## indium gallium aluminum selenide In$_{2}$GaAlSe$_{6}$ [R3]
PET-OMAD-S (machine-learned potential) results
atomic volume: 23.1 Å3/atom